First-principles data

Calculations on Na substituting for Sr (next to 4 Ag and 3 Ga) in Sr2AgGa (P21/m) (1 in 16) with r²SCAN+SOC yield a D(E) averaged from about 0.4 eV below to about 0.4 eV above E_F of 0.652 states/eV per atom. Calculations on the point defect B_C in Ta₄NbC₄ (I4/m, no. 87) (1 in 16) with HSE yield a D(E) averaged from about 0.4 eV below to about 0.4 eV above E_F of 0.278 states/eV per atom. With r²SCAN+rVV10, we obtain for κ-carbide Co₃AlC a D(E) averaged from about 0.4 eV below to about 0.4 eV above E_F of 0.671 states/eV per atom. With BEEF-vdW, we obtain for the point defect V_Sc⁰ (12-fold site) in Sc₆RuP₂ (P31m, no. 157) (27-atom cell) a D(E) averaged from about 0.4 eV below to about 0.4 eV above E_F of 0.946 states/eV per atom. Calculations on Hf₇TiTa₄Fe₄ (C2/m, no. 12) with GGA-PBEsol (remark: doubtful: it relaxed to a cell whose proportions differ from the given one's by over 8%) yield a D(E) averaged from about 0.4 eV below to about 0.4 eV above E_F of 1.011 states/eV per atom, a spin polarization P close to the Fermi level of 1.20 %, a maximum atom-resolved spin moment of 0.720 μB and an energy of mixing ΔE_mix (reference states: Ti₂TaFe and Hf₂TaFe, both in space group I4/mmm) of 10.95 meV atom⁻¹. Calculations on the point defect Sn_Pd (next to 2 Pd and 8 Ti) in Ti₃Pd₅ (P4/mmm, no. 123) (1 in 20) with optPBE-vdW yield a D(E) averaged from about 0.4 eV below to about 0.4 eV above E_F of 0.770 states/eV per atom. Calculations on Li substituting for Mg in Ba3MgO (Pm-3m) (1 in 8) with HSE yield a D(E) averaged from about 0.4 eV below to about 0.4 eV above E_F of 0.744 states/eV per atom. Calculations on the point defect Si_Pd⁰ in Ba₂Pd₆SiAs (R3̄m, no. 166) (30-atom cell) with r²SCAN yield a D(E) averaged from about 0.4 eV below to about 0.4 eV above E_F of 0.338 states/eV per atom. Calculations on ZrRhAs (P31m, no. 157) with r²SCAN+SOC yield a D(E) averaged from about 0.4 eV below to about 0.4 eV above E_F of 0.501 states/eV per atom. With r²SCAN-L, we obtain for the point defect Y_Nb in Nb₂C (P3̄m1, no. 164) (1 in 18) a D(E) averaged from about 0.4 eV below to about 0.4 eV above E_F of 0.534 states/eV per atom. Calculations on Sc₂CrIr₅B₂ (P4/mbm, no. 127) with GGA-PBEsol yield a D(E) averaged from about 0.4 eV below to about 0.4 eV above E_F of 0.506 states/eV per atom, a spin polarization P close to the Fermi level of 59.77 % and a maximum atom-resolved spin moment of 2.299 μB. Calculations on the point defect Sb_S in AgCu₂TiS₄ (I4̄2m, no. 121) (1 in 16) with GGA-PBEsol yield a D(E) averaged from about 0.4 eV below to about 0.4 eV above E_F of 0.516 states/eV per atom.